Simulation summary

| Crystal | Space group | System | Method | Remark | Result | experiment |
|---|---|---|---|---|---|---|
| zinc-blende GaAs | - | interstitial Br (Br_i) diffusion, charge state +1 | r²SCAN | not checked against measurements | activation energy for 3D migration 1.13 eV | - |
| BeGaI3 | Ama2 | - | r2SCAN+rVV10 | - | exfoliation energy (E_exf) 11.1 meV/Å²; E_exf per atom 30 meV per atom; exfoliation energy for a more favorable stacking order 12.8 meV/Å² | - |
| HfSiO4 | I41/amd, no. 141 | nearest-neighbor La_Hf–La_Hf pair | PBE0 | - | pairing energy for La_Hf× + La_Hf• → (La_Hf–La_Hf)• (> 0 is attractive) -0.06 eV; pairing energy for La_Hf× + La_Hf× → (La_Hf–La_Hf)× (> 0 is attractive) -0.03 eV; pairing energy for La_Hf′ + La_Hf× → (La_Hf–La_Hf)′ (> 0 is attractive) 0.00 eV; pairing energy for La_Hf′ + La_Hf′ → (La_Hf–La_Hf)′′ (> 0 is attractive) -0.27 eV | - |
| YbMo2Al4(101) surface | I4/mmm, no. 139 | terminated by 2 Al, with Mo beneath | r²SCAN | - | Yb magnetic moment (topmost sites, within atomic spheres) 0.35 μ_B | - |
| γ-GaSe | - | As_Se center, 3a position with (x, y, z) = (0, 0, 0.48) | r2SCAN+rVV10 with HSE06 band edges | - | trap level E_t − E_v (0/-) 0.06 eV; trap depth E_c − E_t (0/-) 1.78 eV | - |
| SrGd2O4(001) surface | Pnma, no. 62 | O-terminated, with O and Sr beneath, from the bulk band edges | HSE06 | - | E_vac − E_CBM 1.14 eV | - |
| La5Ge2C2(100) surface | Pbam, no. 55 | La-terminated, with La and GeC beneath | r²SCAN | - | mean in-plane tensile surface stress 1.5 N/m | - |
| rhombohedral GaF3(10-14) surface | - | F-terminated, with GaF beneath | r²SCAN | - | change in distance of the outermost F atoms from the slab midplane on relaxation 0.45 Å | - |
| 2H-WSe2 | - | nearest-neighbor H_i–Cl_Se pair | r²SCAN | - | trap level E_t − E_v (2+/+) 0.40 eV; trap level E_t − E_v (+/0) 0.46 eV; trap level E_t − E_v (0/-) 1.05 eV | - |
| α-quartz SiO2 | - | interstitial Au (Au_i) diffusion, charge state +1 | r²SCAN | - | ΔE_m ([0 0 1] direction) 0.33 eV; upper bound on the 3D migration barrier 1.09 eV | - |
| 4H-SiC | - | nearest-neighbor V_Si–V_C pair | HSE06 | - | trap level E_t − E_v (2-/3-) 3.06 eV; trap depth E_c − E_t (2-/3-) 0.08 eV | - |
| wurtzite BP | P63mc, no. 186 | Si_B center | r2SCAN with HSE06 band edges | - | trap level E_t − E_v (+/0) 1.65 eV; trap depth E_c − E_t (+/0) 0.06 eV | - |
| Ag2GeO3(010) surface | P212121, no. 19 | O-terminated, with O and AgGe beneath | r²SCAN | - | mean in-plane tensile surface stress 0.3 N/m | - |
| CaPd2Si2 | I4/mmm, no. 139 | - | r²SCAN | - | nearest-neighbour Si–Si distance 2.39 Å; minimum palladium–silicon bond distance d_min 2.45 Å; minimum calcium–silicon bond distance d_min 3.19 Å | - |
| alpha-Bi2Mo3O12 | - | O_i center, defect formation energy minimized over growth conditions | r2SCAN with HSE06 band edges | further charges may be stable | defect formation energy at the valence band maximum (q = +2) 0.26 eV; defect formation energy at the valence band maximum (q = +1) 1.30 eV; defect formation energy at the valence band maximum (q = 0) 2.38 eV; defect formation energy at the valence band maximum (q = -1) 4.43 eV; defect formation energy at the valence band maximum (q = -2) 6.18 eV | - |
| Ge3SeS2(10-2) surface | P21/m, no. 11 | Ge-terminated, with GeS beneath, from the bulk band edges | r2SCAN+rVV10 | - | ionization energy 4.54 eV | - |
| Mg3ZnO4 | P-43m | interstitial H | DD-RSH-CAM | - | trap level E_t − E_v (+/-) 5.42 eV; trap depth E_c − E_t (+/-) 1.07 eV | - |
| zinc-blende GaSb | - | interstitial Ti (Ti_i) diffusion, charge state +1, unpaired electrons: 3 | r²SCAN | The search reached its limit of time before it had tried every likely hop, so a lower path is likelier than usual | migration barrier for 3D diffusion 1.33 eV | - |
| Na2Mn3Cl8(11-23) surface | R-3m, no. 166 | terminated by 0.5 Cl (out of 2 Cl), with a half-occupied layer of Mn, 1.5 Cl (out of 2 Cl) and Cl beneath, from the bulk band edges | r2SCAN+U | - | E_vac − E_CBM 2.90 eV | - |
| TbAl3Cl12(10-12) surface | P3112, no. 151 | Cl-terminated, with 2 Cl beneath, from the bulk band edges | r2SCAN+rVV10 | 4f levels left out | ionization energy 8.41 eV | - |
| Rb2YScTe4 | P2/m, no. 10 | V_Te center, lattice site 2n, (x, y, z) = (0.28, 0.5, 0.31), synthesis conditions where the defect forms most readily | r2SCAN+rVV10 with HSE06 band edges | further charges may be stable | defect formation energy at the valence band maximum (q = +2) -1.07 eV; defect formation energy at the valence band maximum (q = +1) -0.08 eV | - |
| Rb3BAs2 | C2/c, no. 15 | V_Rb× center, Wyckoff position 4e at (0, 0.15, 0.25), Rb-rich limit | r2SCAN+rVV10 | - | formation energy 2.20 eV | - |
| SnS2(0001) surface | P63/mmc, no. 194 | S-terminated, with Sn beneath, from the bulk band edges | HSE06 | - | E_vac − E_CBM 5.11 eV | SnS2 (P-3m1): electron affinity = 4.16 eV (single crystal, 300 K, slight surface contamination, possible band bending, XPS and IPES) |
| ordered Mg0.5Cd0.5Te0.5Se0.5(11-20) surface | R3m, no. 160 | MgCdTeSe-terminated, with MgCdTeSe beneath | r2SCAN+rVV10 | - | surface energy 0.42 J m⁻² | - |